{"compound": "intermetallic IrCoAl2", "space_group": "No. 4", "method": "PBEsol", "mean distance from the Al site to its 13 nearest neighbours [Å]": 2.697}